First-principles data

| compound | case | theory | remark | result |
|---|---|---|---|---|
| cleavage of the Si–Si bond in the Si cluster model Si(SiH$_{3}$)(OH)$_{2}$-SiH$_{3}$ by HF in water | 3 additional explicit water molecules, 1 M etchant, associative mechanism | PBE0-D3(BJ)/SMD//B3LYP-D4 | this method missed its lab check; the change with temperature is unreliable | log10 of the Eyring rate per bond in s⁻¹ (80 °C, 1 mol/L of etchant) 0.5 |
| aqueous cleavage of the Si-C bond of Si(OH)3-C2H5 (a cluster model of a low-k film, as made or after a plasma) by HF | 3 additional explicit water molecules, 1 M etchant, associative mechanism | r²SCAN-D4/SMD//B3LYP-D4 | this method missed its lab check; the change with temperature is unreliable | log10 of the Eyring rate per bond in s⁻¹ (80 °C, 1 mol/L of etchant) -10.4 |
| H$_{3}$O⁺-assisted cleavage of the Si–N bond by HF in water for the Si(CH$_{3}$)$_{2}$(NH$_{2}$)-NHSiH$_{3}$ cluster model of SiCN | 3 additional explicit water molecules, 1 M preassociated etchant, associative pathway | LC-ωPBE-D3(BJ)/SMD//B3LYP-D4 | this method missed its lab check; the change with temperature is unreliable; ωB97M-V's Si-N barriers are far below those from measured etch rates | log10 of the Eyring rate per bond in s⁻¹ (80 °C, 1 mol/L of preassociated etchant) 8.3 |
| the aqueous cleavage of the Si-Si bond of Si(OH)F2-SiH3 (a cluster model of silicon) by OH⁻ | 3 further explicit waters, etchant at 1 mol/L, associative path | r²SCAN-D4/SMD//B3LYP-D4 | this method missed its lab check; the change with temperature is unreliable | log10 of the Eyring rate per bond in s⁻¹ (80 °C, 1 mol/L of etchant) 5.6 |
| the aqueous cleavage of the Ti-N bond of Ti(NH2)3-NHTi(NH2)3 (a cluster model of a nitrogen-rich nitride of Ti) by HF with H3O⁺ | 3 further explicit waters, etchant at 1 mol/L, its parts already together, a path on which the metal first binds the new group | ωB97M-V/C-PCM//B3LYP-D4 | this method missed its lab check; the change with temperature is unreliable; the vibrations don't confirm a saddle; a lower path may exist; the metal has fewer neighbors than in many solids, so may react far more easily than its film; the metal may hold too few waters; ωB97M-V's barriers on metals are below measured ones; forms with a further bridge, which can be much lower, were left out | log10 of the Eyring rate per bond in s⁻¹ (80 °C, 1 mol/L of preassociated etchant) -5.4 |
| Si(OSiH$_{3}$)(CH$_{3}$)$_{2}$–OSiH$_{3}$ + OH⁻(aq) (Si–O cleavage, low-k SiCOH cluster model) | 3 additional explicit water molecules, 1 M etchant, associative mechanism | PBE0-D3(BJ)/SMD//B3LYP-D4 | this method missed its lab check; the change with temperature is unreliable | log10 of the Eyring rate per bond in s⁻¹ (80 °C, 1 mol/L of etchant) 0.7 |
| SiF$_{3}$-OAs(OH)$_{2}$ + HF reaction (aqueous, Si-O cleavage, As-doped oxide cluster model) | 3 additional explicit water molecules, 1 M etchant, associative mechanism | PBE0-D3(BJ)/SMD//B3LYP-D4 | this method missed its lab check; the change with temperature is unreliable | log10 of the Eyring rate per bond in s⁻¹ (80 °C, 1 mol/L of etchant) 5.0 |
| Si(SiH$_{3}$)F$_{2}$-SiH$_{3}$ + HF + H$_{3}$O⁺ (aqueous Si–Si cleavage, Si cluster model) | 3 additional explicit water molecules, 1 M preassociated etchant, associative pathway | r²SCAN-D4/SMD//B3LYP-D4 | this method missed its lab check; the change with temperature is unreliable | log10 of the Eyring rate per bond in s⁻¹ (80 °C, 1 mol/L of preassociated etchant) -4.5 |
| aqueous cleavage of the Zn-O bond of Zn(OH)(H2O)2-OGa(OH)2(H2O) (a cluster model of an oxide of In, Ga, Zn or Sn, such as IGZO or ITO) by HF with H3O⁺ | pathway with the new ligand coordinating to the metal first, 3 additional explicit waters, preformed etchant complex at 1 mol/L | r²SCAN-D4/SMD//B3LYP-D4 | this method missed its lab check; the change with temperature is unreliable; the metal has fewer neighbors than in many solids, so may react far more easily than its film; the metal may hold too few waters; ωB97M-V's barriers on metals are below measured ones; forms with a further bridge, which can be much lower, were left out | log10 of the Eyring rate per bond in s⁻¹ (80 °C, 1 mol/L of preassociated etchant) 9.1 |
| aqueous cleavage of the Si-H bond of Si(OH)-H on an edge of a ten-atom cage cut from silicon and capped with H, as on a (100) face (a cluster model of silicon) by F⁻ | 3 additional explicit water molecules, 1 M etchant, associative mechanism | r²SCAN-D4/SMD//B3LYP-D4 | this method missed its lab check; the change with temperature is unreliable | log10 of the Eyring rate per bond in s⁻¹ (80 °C, 1 mol/L of etchant) 1.2 |
| aqueous Ge(OH)$_{3}$-H + OH⁻ reaction (Ge-H bond broken) | 3 additional explicit water molecules, 1 M etchant, associative mechanism | ωB97M-V/C-PCM//B3LYP-D4 | this method missed its lab check; the change with temperature is unreliable; ωB97M-V's barriers for Ge and SiGe are far above those from measured etch rates | log10 of the Eyring rate per bond in s⁻¹ (80 °C, 1 mol/L of etchant) -0.8 |
| HF$_{2}$⁻ attack on a GeF$_{3}$-SnH$_{3}$ cluster representing GeSn with Ge–Sn bond rupture in aqueous medium | 3 additional explicit water molecules, 1 M etchant, associative mechanism | ωB97M-V/C-PCM//B3LYP-D4 | this method missed its lab check; the change with temperature is unreliable; B3LYP-D4 and ωB97M-V disagree, so the saddle may be misplaced | log10 of the Eyring rate per bond in s⁻¹ (80 °C, 1 mol/L of etchant) -3.7 |